compound & space group & theory & result \\
\hline
FrInTe & Cmcm & r2SCAN+rVV10 & Im ε_inter at ħω = 3 eV 6.1; Im ε_inter at ħω = 5 eV 6.2 \\
BiPt4Sr2As3 & P-4m2 & r2SCAN & Im ε_inter at ħω = 3 eV 9.6; Im ε_inter at ħω = 5 eV 7.6 \\
Ga4CuRuSc2 & Amm2 & r2SCAN & Im ε_inter at ħω = 0.5 eV 50; Im ε_inter at ħω = 0.75 eV 36; Im ε_inter at ħω = 1 eV 26; Im ε_inter at ħω = 1.25 eV 29; Im ε_inter at ħω = 1.5 eV 23; Im ε_inter at ħω = 2 eV 21 \\
Hf2YP3 & P-3m1 & r2SCAN & Im ε_inter at ħω = 3 eV 9.6; Im ε_inter at ħω = 5 eV 9.8 \\
TiCu6GeSe8 & F-43m & r2SCAN & Im ε_inter at ħω = 3 eV 4.9; Im ε_inter at ħω = 5 eV 7.1 \\
SnZnYb & P63mc & r2SCAN & Im ε_inter at ħω = 3 eV 16; Im ε_inter at ħω = 5 eV 6.2 \\
Pt9WMg2 & P4/mmm & r2SCAN & Im ε_inter at ħω = 0.5 eV 54; Im ε_inter at ħω = 0.75 eV 55; Im ε_inter at ħω = 1 eV 51; Im ε_inter at ħω = 1.25 eV 37; Im ε_inter at ħω = 1.5 eV 44; Im ε_inter at ħω = 2 eV 42 \\
Ga2Zn9Mg3 & Immm & r2SCAN & Im ε_inter at ħω = 0.5 eV 147; Im ε_inter at ħω = 0.75 eV 106; Im ε_inter at ħω = 1 eV 73; Im ε_inter at ħω = 1.25 eV 47; Im ε_inter at ħω = 1.5 eV 37; Im ε_inter at ħω = 2 eV 28 \\
Al4Zn4Mg5 & I4/m & r2SCAN & Im ε_inter at ħω = 0.5 eV 143; Im ε_inter at ħω = 0.75 eV 83; Im ε_inter at ħω = 1 eV 58; Im ε_inter at ħω = 1.25 eV 49; Im ε_inter at ħω = 1.5 eV 35; Im ε_inter at ħω = 2 eV 26 \\
Ga3Au9Ca2 & C222 & r2SCAN & Im ε_inter at ħω = 3 eV 7.9; Im ε_inter at ħω = 5 eV 5.5 \\
Y5LaSe6 & C2/m & r2SCAN & Im ε_inter at ħω = 3 eV 1.3; Im ε_inter at ħω = 5 eV 6.2 \\
TiZr4 & Ibam & r2SCAN & Im ε_inter at ħω = 0.5 eV 91; Im ε_inter at ħω = 0.75 eV 62; Im ε_inter at ħω = 1 eV 54; Im ε_inter at ħω = 1.25 eV 38; Im ε_inter at ħω = 1.5 eV 32; Im ε_inter at ħω = 2 eV 24 \\
BiNiMg & P4/nmm & r2SCAN & Im ε_inter at ħω = 3 eV 18; Im ε_inter at ħω = 5 eV 14 \\
Al2Ag4Sc3 & C2/m & r2SCAN & Im ε_inter at ħω = 0.5 eV 82; Im ε_inter at ħω = 0.75 eV 45; Im ε_inter at ħω = 1 eV 34; Im ε_inter at ħω = 1.25 eV 25; Im ε_inter at ħω = 1.5 eV 19; Im ε_inter at ħω = 2 eV 12 \\
HfCrZn4 & F-43m & r2SCAN & Im ε_inter at ħω = 3 eV 21; Im ε_inter at ħω = 5 eV 7.6 \\
Pd2LaB2C & I4/mmm & r2SCAN & Im ε_inter at ħω = 0.5 eV 28; Im ε_inter at ħω = 0.75 eV 19; Im ε_inter at ħω = 1 eV 8.1; Im ε_inter at ħω = 1.25 eV 5.7; Im ε_inter at ħω = 1.5 eV 5.8; Im ε_inter at ħω = 2 eV 12 \\
IrCr2 & Fd-3m & r2SCAN & Im ε_inter at ħω = 0.5 eV 171; Im ε_inter at ħω = 0.75 eV 111; Im ε_inter at ħω = 1 eV 46; Im ε_inter at ħω = 1.25 eV 30; Im ε_inter at ħω = 1.5 eV 39; Im ε_inter at ħω = 2 eV 41 \\
Al4AgPd3Sr2 & P-4m2 & r2SCAN & Im ε_inter at ħω = 3 eV 4.0; Im ε_inter at ħω = 5 eV 4.6 \\
Y3MgAgAu2Al2 & Amm2 & r2SCAN & Im ε_inter at ħω = 0.5 eV 54; Im ε_inter at ħω = 0.75 eV 30; Im ε_inter at ħω = 1 eV 28; Im ε_inter at ħω = 1.25 eV 32; Im ε_inter at ħω = 1.5 eV 26; Im ε_inter at ħω = 2 eV 19 \\
Sn3GaNi4Ca2 & P-4m2 & r2SCAN & Im ε_inter at ħω = 0.5 eV 81; Im ε_inter at ħω = 0.75 eV 40; Im ε_inter at ħω = 1 eV 25; Im ε_inter at ħω = 1.25 eV 17; Im ε_inter at ħω = 1.5 eV 14; Im ε_inter at ħω = 2 eV 11 \\
inverse Heusler RuFe2Ge & - & r2SCAN & Im ε_inter at ħω = 0.5 eV 28; Im ε_inter at ħω = 0.75 eV 20; Im ε_inter at ħω = 1 eV 21; Im ε_inter at ħω = 1.25 eV 22; Im ε_inter at ħω = 1.5 eV 16; Im ε_inter at ħω = 2 eV 34 \\
Fe2ScB2C & I4/mmm & r2SCAN & Im ε_inter at ħω = 3 eV 13; Im ε_inter at ħω = 5 eV 7.5 \\
ZnRh2Co & Fm-3m & r2SCAN & Im ε_inter at ħω = 0.5 eV 14; Im ε_inter at ħω = 0.75 eV 27; Im ε_inter at ħω = 1 eV 53; Im ε_inter at ħω = 1.25 eV 50; Im ε_inter at ħω = 1.5 eV 42; Im ε_inter at ħω = 2 eV 28 \\
In6Cu6Sc & Immm & r2SCAN & Im ε_inter at ħω = 0.5 eV 75; Im ε_inter at ħω = 0.75 eV 52; Im ε_inter at ħω = 1 eV 39; Im ε_inter at ħω = 1.25 eV 30; Im ε_inter at ħω = 1.5 eV 26; Im ε_inter at ħω = 2 eV 27 \\
Rh4YCa2Sb3 & P-4m2 & r2SCAN & Im ε_inter at ħω = 3 eV 12; Im ε_inter at ħω = 5 eV 6.9 \\
Sn7ZnBa2 & P-4m2 & r2SCAN & Im ε_inter at ħω = 0.5 eV 35; Im ε_inter at ħω = 0.75 eV 35; Im ε_inter at ħω = 1 eV 37; Im ε_inter at ħω = 1.25 eV 34; Im ε_inter at ħω = 1.5 eV 25; Im ε_inter at ħω = 2 eV 21 \\
AgRhMg4La2 & Amm2 & r2SCAN & Im ε_inter at ħω = 0.5 eV 70; Im ε_inter at ħω = 0.75 eV 43; Im ε_inter at ħω = 1 eV 31; Im ε_inter at ħω = 1.25 eV 28; Im ε_inter at ħω = 1.5 eV 23; Im ε_inter at ħω = 2 eV 19 \\
Ga3Au7Ag & C2/m & r2SCAN & Im ε_inter at ħω = 0.5 eV 112; Im ε_inter at ħω = 0.75 eV 65; Im ε_inter at ħω = 1 eV 49; Im ε_inter at ħω = 1.25 eV 38; Im ε_inter at ħω = 1.5 eV 30; Im ε_inter at ħω = 2 eV 16 \\
Zr3Cu2 & I4/mmm & r2SCAN & Im ε_inter at ħω = 3 eV 16; Im ε_inter at ħω = 5 eV 9.4 \\
Ni3Ca2Ge5 & Ibam & r2SCAN & Im ε_inter at ħω = 0.5 eV 76; Im ε_inter at ħω = 0.75 eV 49; Im ε_inter at ħω = 1 eV 38; Im ε_inter at ħω = 1.25 eV 25; Im ε_inter at ħω = 1.5 eV 20; Im ε_inter at ħω = 2 eV 14 \\
CoHfY2 & Pnma & r2SCAN & Im ε_inter at ħω = 3 eV 16; Im ε_inter at ħω = 5 eV 5.8 \\
InCo4Ti3 & P4/mmm & r2SCAN & Im ε_inter at ħω = 0.5 eV 28; Im ε_inter at ħω = 0.75 eV 27; Im ε_inter at ħω = 1 eV 14; Im ε_inter at ħω = 1.25 eV 16; Im ε_inter at ħω = 1.5 eV 18; Im ε_inter at ħω = 2 eV 30 \\